First-principles data

Within SevenNet-l3i5 (machine-learned potential), the neutral gadolinium self-interstitial in monoclinic BaGdCl<sub>5</sub> in C2/c (28-atom cell, from the pure elements) is found to have a formation energy E<sub>f</sub> of 1.9 eV.
orthorhombic Pt<sub>2</sub>GeSn(001) in Pmmn (13.7 Å film) was studied in BLYP, where its density of electronic states g(E) within roughly 0.2 eV on either side of the Fermi level equals 0.387 states/eV per atom.